DFT results

hexagonal NbHfC2 in P6_3/mmc, #194 by time-dependent r2SCAN -> main EELS peak energy (TDDFT) 23.2 eV